Calculated properties

At the the study of a defect (r²SCAN+rVV10, against HSE06's band edges) level, the point defect Co_Ga in Ga₃AsTe₂Se (space group Cm) shows a mid-gap defect formation energy in the most favourable chemical-potential limit of 0.94 eV.